Simulation summary

Crystal & Symmetry & Case & Theory & Remark & Result & observed \\
\hline
orthorhombic KCuNpS$_3$ & Cmcm & (0 1 0) facet, K-terminated, with 2 S beneath & r2SCAN & - & calculated gap at face 0.93 eV & - \\
tetragonal LuB$_2$C$_2$ & P4/mbm & (1 0 1) facet, terminated by a half layer of Lu, with BC beneath & r2SCAN & - & surface energy 1.92 J/m² & - \\
hexagonal CaGa$_2$P$_2$ & P6$_3$/mmc & substitutional carbon impurity at the phosphorus site (C$_{P}$) & r2SCAN with HSE06 band edges & - & transition level above valence band (0/-1) 0.01 eV; transition level below conduction band (0/-1) 0.75 eV & - \\
tetragonal CuCdF$_4$ & I4/mcm & (1 0 1) facet, F-terminated, with Cu beneath, from the bulk band edges & HSE06 & - & ionization potential 9.38 eV & - \\
rhombohedral Ba$_4$BiO$_6$ & R$\bar{3}$c & (11$\bar{2}$0) facet, terminated by a half layer of Ba$_2$Bi$_2$, with 2 O beneath & r2SCAN & - & surface energy 0.47 J/m² & - \\
InSiS3 & C2/m & S vacancy, site 4i at 0.43 0 0.74, in the growth that favours it most & r2SCAN+rVV10 with HSE06 band edges & further charges may be stable & formation energy with Fermi level at valence band top (charge 0) 1.03 eV; formation energy with Fermi level at valence band top (charge -1) 2.62 eV; formation energy with Fermi level at valence band top (charge -2) 4.54 eV & - \\
tetragonal Ga$_4$SnSb$_2$Se & I$\bar{4}$2m & antimony-on-tin antisite defect (Sb$_{Sn}$) & HSE06 & - & transition level above valence band (+1/0) 0.67 eV; transition level below conduction band (+1/0) 0.00 eV & - \\
orthorhombic Sr$_2$ZnP$_2$ & Cmc2$_1$ & self-trapped hole (STH) & r2SCAN+rVV10 & no self-trapped carrier was found & trapping energy 0.00 eV & - \\
orthorhombic Sr$_2$BN$_2$Cl & Pnma & (2 0 1) facet, Cl-terminated, with Sr beneath & r2SCAN & - & outer atoms move out from slab middle (Cl) -0.05 Å & - \\
rock salt YN & - & substitutional carbon impurity at the nitrogen site (C$_{N}$) & r2SCAN with HSE06 band edges & - & emission width at 300 K (hole capture at charge -1) 0.36 eV & - \\
orthorhombic La$_2$Pt$_3$Al$_4$Si$_2$ & Cmmm & (0 1 0) facet, Pt-terminated, with 2 Al, Pt and 2 Al beneath & r2SCAN & - & work function 4.37 eV & - \\
tetragonal Ga$_2$Se$_3$ & I4$_1$md & (1 1 0) facet, terminated by a half layer of Ga$_2$Se$_2$, with Se beneath, from the bulk band edges & r2SCAN+rVV10 & - & electron affinity 3.50 eV & - \\
hexagonal CdS & P6$_3$mc & (10$\bar{1}$0) facet, terminated by a half layer of Cd$_2$S$_2$, with CdS beneath & r2SCAN+rVV10 & - & surface energy 0.70 J/m² & - \\
Sr5SeS4 & C2/m & Se vacancy & HSE06 & further charges may be stable & transition level above valence band (+2/+1) 1.60 eV; transition level below conduction band (+2/+1) 1.69 eV; transition level above valence band (+1/0) 2.76 eV; transition level below conduction band (+1/0) 0.53 eV & - \\
(Ag$_x$Cu$_{1-x}$)$_2$ZnSiS$_4$ (x = 0.375) & Pc & random solid solution & r2SCAN & - & mixing energy 12.0 meV/atom; interaction parameter 0.205 eV per shared site; density 4.18 g/cm³; volume above Vegard's law -0.1 % & - \\
tetragonal ScGeSbO$_6$ & P4$_2$nm & substitutional tungsten impurity at the antimony site (W$_{Sb}$) & HSE06 & - & transition level above valence band (+1/0) 2.64 eV; transition level below conduction band (+1/0) 1.15 eV & - \\
ZnSn0.875Si0.125As2 & I-42d & random alloy & r2SCAN+rVV10 & - & mixing energy 5.7 meV/atom; interaction parameter 0.207 eV per shared site; density 5.47 g/cm³; volume above Vegard's law 0.0 % & - \\
rhombohedral Sb$_2$Se$_3$ & R$\bar{3}$c & (0001) facet, Sb-terminated, with 3 Se beneath, from the bulk band edges & r2SCAN+rVV10 & - & electron affinity 4.47 eV & Sb2Se3 (Pnma): electron affinity = 4.15 eV \\
CuGePS & R3m & (10-11) surface, ending in S over Ge & r2SCAN & - & work function 5.20 eV & - \\
tetragonal Ba$_2$YCu$_3$O$_6$ & - & (1 0 2) facet, O-terminated, with CuO (out of CuO$_2$) and Ba beneath & r2SCAN & - & work function 3.94 eV & - \\
C-type Dy$_2$O$_3$ & - & interstitial lithium (Li$_{i}$) & HSE06 & further charges may be stable & zero phonon line (hole capture at charge 0) 5.03 eV; relaxation energy (hole capture at charge 0) 1.22 eV; mean phonon energy (hole capture at charge 0) 48 meV; lower bound on the Huang Rhys factor (hole capture at charge 0) 25.6; classical barrier to nonradiative capture (hole capture at charge 0) 2.98 eV; emission peak if radiative (hole capture at charge 0) 3.81 eV & - \\
monoclinic La$_2$MoO$_6$ & P2$_1$/c & migration of the lanthanum interstitial, ion charge: 3, path: the easiest & HSE06 on a learned potential's paths & - & migration barrier 1.31 eV & - \\
monoclinic CsYMo$_2$O$_8$ & P2/c & (1 0 1) facet, O-terminated, with O and 2 O beneath, from the bulk band edges & r2SCAN & - & electron affinity 3.88 eV & - \\
monoclinic Ga$_4$SnS$_7$ & Pc & substitutional nitrogen impurity at the sulfur site (N$_{S}$), site 2a at 0.22 0.24 0.93, in the growth that favours it most & r2SCAN with HSE06 band edges & further charges may be stable & formation energy with Fermi level in mid gap 1.48 eV & - \\
rhombohedral AgRuO$_3$ & R$\bar{3}$ & (0001) facet, Ag-terminated, with 3 O beneath & r2SCAN & - & tensile surface stress averaged over directions -1.2 N/m & - \\
monoclinic CuCdGaS$_3$ & Cm & gallium vacancy (V$_{Ga}$) & r2SCAN with HSE06 band edges & further charges may be stable & transition level above valence band (-2/-3) 1.40 eV; transition level below conduction band (-2/-3) 0.01 eV & - \\
RbNa2TmF6 & R3 & interstitial H & r2SCAN with HSE06 band edges & 4f levels left out & transition level above valence band (+1/-1) 5.93 eV; transition level below conduction band (+1/-1) 2.60 eV & - \\
(Gd$_x$Bi$_{1-x}$)$_2$Sn$_2$O$_7$ (x = 0.125) & Fd$\bar{3}$m & random solid solution & r2SCAN & The cell didn't keep the structure that is given, since the atoms of one kind of site moved 0.34 Å together, so its values are those of a distorted form & mean lengths of the given structures bonds (Gd–O) 2.49 Å; mean lengths of the given structures bonds (Bi–O) 2.59 Å & - \\
YSe3 & Cmcm & - & r2SCAN+rVV10 & - & layer spacing in the crystal 12.16 Å; shortest contact between layers 4.03 Å & - \\
Sr2IrCu & R3m & - & r2SCAN+rVV10 & - & volume 30.5 Å³ per atom & - \\
BaIrSn3 & I4mm & (001) surface, ending in half a plane of Ba over Ir & r2SCAN & - & work function 1.93 eV & - \\
Mn2FeB2 & P4/mbm & (100) surface, ending in half a plane of Fe over B & r2SCAN & - & work function 4.32 eV & - \\